Simulation summary

| Formula | Space group | Case | Functional | Remark | Result |
|---|---|---|---|---|---|
| Ni3Si | Pm-3m | interstitial Ar, another low site, Ar takes a site of Si and pushes that atom out, Ar next to 11 Ni and 2 Si, host Si/Ni displaced off the lattice sites, 0.51 Å from the nearest ideal Si site | r²SCAN | - | QTAIM atomic charge q(Ar) -0.23 e; QTAIM atomic basin volume of Ar 12.8 Å^3 |
| Na2Si2O5 glass | - | one Ar atom, static, min.-energy site, 1 cell, d(center–nearest atom) = 2.35 Å in pristine glass, min. contact d(Ar···Na) = 2.73 Å | r2SCAN+rVV10 | a learned potential made the glass | Bader topological charge of Ar -0.02 e; Δr_max of the host atoms 0.59 Å; strain energy E_strain of the host glass 0.22 eV |
| GeSe glass | - | one Ar atom, static, min.-energy site, 1 cell, d(center–nearest atom) = 3.36 Å in pristine glass, min. contact d(Ar···Se) = 3.46 Å | r2SCAN+rVV10 | a learned potential made the glass | Bader topological charge of Ar -0.04 e; Δr_max of the host atoms 0.20 Å; strain energy E_strain of the host glass 0.02 eV |
| an extra Ar atom in amorphous Ru50Ta50 | - | in one cell, at the highest saddle of the easiest endless path, with nearby atoms Ta 2.51, Ta 2.60, Ru 2.66, Ta 2.80, Ru 2.93, Ta 3.19 Å away | r²SCAN | a learned potential made the glass | atoms-in-molecules (AIM) net charge on the Ar atom -0.26 e; estimated argon partial volume v_Ar 23.2 Å^3; maximum host-atom displacement d_max (found for tantalum) 1.91 Å |
| Co | Fm-3m | interstitial Ar, ferromagnetic, most stable site, Ar next to 4 Co | RPBE | - | QTAIM atomic charge q(Ar) -0.25 e; QTAIM atomic basin volume of Ar 12.2 Å^3; local magnetic moment on Ar 0.06 μ_B; change in total magnetic moment relative to the perfect crystal -1.2 μ_B |